Experiment gives SiO2 (hexagonal quartz-like) a density of 2.65 g/cm³. monoclinic silica (C2/c) was studied in DFT-PBE, where its lattice constant a equals 8.941 Å, its lattice constant b equals 5.007 Å, its lattice constant c equals 8.950 Å, its density equals 2.145 g/cm³, its mean distance to the nearest neighbour equals 1.621 Å and its β of the conventional cell equals 111.8 °. rhombohedral AgLiSb2F12 (R-3m) (under 2.5 GPa pressure) was studied in DFT-PBEsol, where its lattice constant a equals 5.510 Å, its lattice constant c equals 29.57 Å, its density equals 3.757 g/cm³, its mean distance to the nearest neighbour equals 1.931 Å, its shortest distance from F to its first shell of neighbours equals 1.899 Å and its longest distance from F to its first shell of neighbours equals 1.964 Å.